crystal; symmetry; case; theory; remark; result
NiSi; Pnma; MnP-type structure, axes b < a < c, in shear on (010) along [001], other stresses relaxed; r2SCAN meta-GGA; "this method missed its lab check; not well converged with the k-mesh, so an early peak may not be real"; "ideal shear strength (first peak of the true stress) 9.80 GPa; ratio of the ideal strength to the shear modulus 0.081"
amorphous InGaZnO4; -; "In atom (bonded to 5 O; 3.78 Å from the defect) at interstitial H (charge -1; as H on metal; nearest metals In at 1.9 Å, In at 2.0 Å, Zn at 3.3 Å, Zn at 3.3 Å and Ga at 3.3 Å)"; r2SCAN meta-GGA; "not checked against measurements; a learned potential made the glass; usually not the lowest form at this charge; without the cell's charged background, about 0.2 eV higher per unit of positive charge; with the core hole its sign may differ"; "initial-state In 1s binding-energy shift (relative to its element's mean in the defect-free film) 0.17 eV; initial-state In 1s binding-energy shift (relative to the same atom without the defect) -0.17 eV"
4H-SiC; P63mc; Fe_{i} center, total spin moment of 0 μB in the +2 charge state and 1 μB in the +1 charge state, with a metastable structure in the +1 charge state; HSE06 hybrid DFT; a lower electronic state was found; "mass-weighted displacement ΔQ between the charge states (+2/+1) 0.83 amu^½ Å; largest displacement of an atom between the charge states (+2/+1) 0.07 Å"
rhombohedral Al5Mo; R-3c; vacancy-mediated Al self-diffusion jump, 2.71 Å hop from the 12c to the 18e Wyckoff position of Al, displacement (0.34, 0, 0.08) in fractional coordinates; DFT (PBEsol); not checked against measurements; "energy barrier 0.64 eV; energy barrier of the reverse jump 0.43 eV"
substrate-free Hf0.5Zr0.5O2 film 6 cation layers thick, cut parallel to the (001) plane of the monoclinic P21/c crystal; -; alternating Hf/Zr layers, coverage of 2 NH3 per 27 Å² surface cell on each side; HSE06 on r²SCAN+rVV10 geometries; "not checked against measurements; the lowest empty level may be a vacuum state; sensitive to the arrangement of H; the k-mesh can miss a band edge"; "electron affinity (face with the higher vacuum level) 0.84 eV; electron affinity (face with the lower vacuum level) 0.66 eV; calculated band gap (counting any surface states) 4.19 eV"
indium zinc oxide (amorphous, 1 In per 3 Zn); -; "O atom (of a hydroxyl; neighbours Zn at 2.05 Å (which has 4 O), In at 2.21 Å (6 O), Zn at 2.25 Å (5 O); H at 0.989 Å; 0.99 Å from the defect) at interstitial H (charge -1; as a hydroxyl; nearest metals Zn at 2.0 Å, Zn at 2.2 Å, Zn at 2.6 Å, In at 2.6 Å and Zn at 2.7 Å)"; LAK on r²SCAN geometries; "such values missed their lab check; a learned potential made the glass; it may ionize in a larger cell; metals trap two of the electrons, and in HSE06 such forms are almost never as stable as charge +1"; "quadrupole coupling C_Q of ¹⁷O -4.88 MHz; field-gradient asymmetry η 0.27"
bare Ru(0001); -; "reaction Hf(NMe2)4 → Hf(NMe2)3* + NMe2* (Hf(NMe2)4 = tetrakis(dimethylamido)hafnium) at a full inhibitor layer of pivalic acid (bound by tBuCOOH → C5H9O2* + ½ H2; 3.8 per nm²), 1.57 nm² cell, gas at 10 Pa"; transition-state theory on rev-vdW-DF2//r²SCAN+rVV10; "not checked against measurements; from a constrained structure, not a true saddle; with estimated vibrations"; log10 of the rate constant of the reaction from the adsorbed state in s⁻¹ (250 °C) -44.1
bare Mo(110); -; full inhibitor layer of trimethoxy(phenyl)silane (bound by SiPh(OMe)3 → SiC9H13O3* + ½ H2), 1.54 nm² cell, 1.3 molecules per nm²; rev-vdW-DF2//r²SCAN+rVV10; r2SCAN+rVV10 missed its lab check on layers' densities and losses; "mean reaction energy per molecule -3.73 eV; reaction energy of putting back the most weakly held molecule -3.57 eV"
Al substituting for Hf in a TiN(001)/monoclinic HfO2(010)/TiN(001) stack carrying 3.7 extra O atoms per nm²; -; site in the monoclinic-phase HfO2 film with 7 O bonds, 5.9 Å from the electrode's outermost plane at interface 1, 9.4×10¹³ cm⁻²; r2SCAN meta-GGA; one site in one model; "charge state at the electrode's Fermi level -1 e; number of Bader electrons that the electrode gains from the defect -0.43; Bader charge of the Al atom 2.60 e; length of the Al atom's shortest bond, to O 1.9 Å"
rearranged form of amorphous Si3N4 with F and NH; -; one impact of a neutral 25 eV Ar atom, incident along the normal, on a line that passes 0.33 Å from H 1.0 Å below the top and 0.78 Å from N 1.8 Å below the top, slab at 0 K; r²SCAN molecular dynamics; "not checked against measurements; a longer run might end differently; one trajectory, not a mean; a learned potential made the glass"; number of the slab's bonds left broken 0.00
thermal AB-cycle ALD of Mo3Si (A = MoCl5, B = SiH3CH3) on Si-terminated Mo3Si(110); -; doses: 10 Pa for 2 s then 100 Pa for 10 s, with 5 s purges; a mean-field microkinetic model on rev-vdW-DF2 (worse than guessing on published processes); "this model missed its lab check; saturation is unsure, as dense layers rebuild the surface; no growth of Mo3Si, with solid C favoured; that may be false, as this functional puts deposition too far uphill"; "net Mo growth per cycle (100 °C) 0.00 atoms/nm²; net Si growth per cycle (100 °C) 0.00 atoms/nm²; net Mo growth per cycle (300 °C) 0.00 atoms/nm²; net Si growth per cycle (300 °C) 0.00 atoms/nm²; net Mo growth per cycle (400 °C) 0.00 atoms/nm²; net Si growth per cycle (400 °C) 0.00 atoms/nm²"
rutile GeO2; P42/mnm; Ti_{Ge} center, charge-state-specific ground-state geometry; DD-r²SCAN; "the supercell may bias an open shell's anisotropy; not checked against measurements"; "slope of the formation energy with tensile biaxial strain in the (001) plane (charge -1, Fermi level at the valence band top) -97 meV/%; slope of the formation energy with tensile strain under uniaxial stress along [100] (charge -1, Fermi level at the valence band top) -25 meV/%"